[r²SCAN+SOC] Ta2W5MoN8 (space group P1), neutral W vacancy (site 2 of 5), pure-element reservoirs, 32-atom supercell (remark: doubtful: it includes the strain energy of another functional's geometry): energy of formation = -2.16 eV
[DFT-r2SCAN] La2Zn4GaAl3 (space group P-4m2), neutral Zn-on-La antisite, pure-element reservoirs, 30-atom supercell: energy of formation = 4.25 eV